1. amorphous InGaZnO4 (cooled at 270 K/ps), Zn atom (bonded to 4 O; to 5 O without the defect; 3.28 Å from the defect) at an O vacancy holding two H (charge +2; as one H on metal and a hydroxyl; the missing O was bonded to 1 In, 1 Ga and 2 Zn; nearest metals Ga at 1.8 Å, Zn at 2.1 Å, In at 2.3 Å, Zn at 2.5 Å and Zn at 3.3 Å): HSE06 on r²SCAN geometries (remark: such values missed their lab check; a learned potential made the glass) zinc-67 quadrupolar coupling C_Q 21.4 MHz